[rev-vdW-DF2] Rh(acac)(CO) on Rh(100), acac: acetylacetonate: total net Bader charge summed over the adsorbate atoms = -0.75 e, ΔΦ upon adsorption (1 adsorbate per 1.82 nm²) = -0.34 eV, highest adsorbate normal-mode frequency (harmonic approximation) = 3059 1/cm
[rev-vdW-DF2] Co(tmeda)Cl2 adsorbed on Si-terminated CoSi2(111) precovered with 6.1 Co per nm², 1.49 nm² cell, tmeda: tetramethylethylenediamine (remark: an adsorbed state may be short-lived): total net Bader charge summed over the adsorbate atoms = -0.37 e, Δφ on adsorption = -1.14 eV, highest adsorbate normal-mode frequency (harmonic approximation) = 3066 1/cm
[rev-vdW-DF2] CH2CCHC on C-precovered Ir(111) (3.9 C/nm²), slab cell with a surface area of 1.03 nm² (remark: the search may have missed a lower arrangement of the layer): total net Bader charge summed over the adsorbate atoms = -0.47 e, Δφ on adsorption = -0.63 eV, highest adsorbate normal-mode frequency (harmonic approximation) = 3052 1/cm
[rev-vdW-DF2] Ru(hfac)2(CO)2 adsorbed on Ru(0001) precovered with 3.8 CO per nm², 1.59 nm² cell, hfac: hexafluoroacetylacetonate: total net Bader charge summed over the adsorbate atoms = -1.60 e, Δφ on adsorption = -0.20 eV, highest adsorbate normal-mode frequency (harmonic approximation) = 3160 1/cm
[r2SCAN+rVV10] CH4/F-covered GaN(0001), 3 F per 4 top Ga, intact molecule, surface coverage 0.95 nm^-2 (remark: the slab has an unscreened polarization field; a bond of the surface opens): q_ads (Bader, net) = 0.12 e, adsorbate-induced shift of the vacuum level = -0.12 eV
[rev-vdW-DF2] Cu(P(CH3)3) adsorbed on Al/Cu-terminated θ-CuAl2(101): total net Bader charge summed over the adsorbate atoms = -0.60 e, ΔΦ upon adsorption (1 adsorbate per 1.41 nm²) = -0.92 eV, highest adsorbate normal-mode frequency (harmonic approximation) = 3028 1/cm
[rev-vdW-DF2] Ni(iPr-amd)2 adsorbed on Ni/Si-terminated NiSi(111) precovered with 3.9 I per nm², 1.54 nm² cell, iPr-amd: N,N'-diisopropylacetamidinate: total net Bader charge summed over the adsorbate atoms = 0.27 e, Δφ on adsorption = -0.91 eV, highest adsorbate normal-mode frequency (harmonic approximation) = 3081 1/cm
[rev-vdW-DF2] H2 on δ-Ni2Si(100) in the b < a < c setting, Ni-terminated, precovered with Si (13.4 nm⁻²), slab cell with a surface area of 1.05 nm²: total net Bader charge summed over the adsorbate atoms = -0.01 e, Δφ on adsorption = -0.02 eV, highest adsorbate normal-mode frequency (harmonic approximation) = 4250 1/cm
[rev-vdW-DF2] SiCl adsorbed on Co/Si-terminated CoSi(100) precovered with 10.2 O per nm², 1.17 nm² cell (remark: the surface itself rearranges; the layer rearranges into a lower form than its reference; an adsorbed state may be short-lived; may include a further rebuilding of the surface): total net Bader charge summed over the adsorbate atoms = 0.44 e
[rev-vdW-DF2] SiH3Cl adsorbed on Si-terminated NiSi2(111) precovered with 7.8 CO per nm², 1.15 nm² cell (remark: the surface itself rearranges; the layer rearranges into a lower form than its reference; an adsorbed state may be short-lived; the layer has a lower arrangement that the search missed; the layer is metastable): total net Bader charge summed over the adsorbate atoms = 0.04 e, Δφ on adsorption = -0.23 eV, highest adsorbate normal-mode frequency (harmonic approximation) = 2205 1/cm
[rev-vdW-DF2] OH(ads) on C6H6-precovered Mo(110) with a C6H6 areal density of 1.7 × 10^14 cm⁻², slab cell with a surface area of 1.75 nm²: total net Bader charge summed over the adsorbate atoms = -0.65 e, Δφ on adsorption = -0.14 eV, highest adsorbate normal-mode frequency (harmonic approximation) = 3624 1/cm
[rev-vdW-DF2] CNH2* on Al-terminated Ni2Al3(10-11): total net Bader charge summed over the adsorbate atoms = -2.31 e, ΔΦ upon adsorption (1 adsorbate per 1.21 nm²) = -0.45 eV, highest adsorbate normal-mode frequency (harmonic approximation) = 3379 1/cm
[r2SCAN+rVV10] HBr/Si(111):OH, with each top-layer Si bonded to a single OH, intact molecule, surface coverage 0.87 nm^-2 (remark: an idealized termination; at best metastable, as a reacted form is lower in r2SCAN+rVV10): q_ads (Bader, net) = 0.02 e, adsorbate-induced shift of the vacuum level = -0.20 eV
[rev-vdW-DF2] Al(CH3)2BrCl on Al-terminated ZrAl3(110) with the ZrAl₃-type (D0₂₃) structure: total net Bader charge summed over the adsorbate atoms = -0.91 e, ΔΦ upon adsorption (1 adsorbate per 1.47 nm²) = 0.16 eV, highest adsorbate normal-mode frequency (harmonic approximation) = 3016 1/cm
[rev-vdW-DF2] AlH(CH3)2 on PF3-covered, Al-terminated RuAl(100) (PF3 coverage 1.9 nm⁻²), slab cell with a surface area of 1.07 nm² (remark: it may split as it lands): total net Bader charge summed over the adsorbate atoms = -0.27 e, Δφ on adsorption = -0.16 eV, highest adsorbate normal-mode frequency (harmonic approximation) = 3007 1/cm